With r²SCAN, we obtain for Li2Tl (Cmcm, no. 63) a net magnetic moment μ of 0.00 μB per atom.
With r²SCAN, we obtain for HfTiCN (R3m) a net magnetic moment μ of 0.00 μB per atom.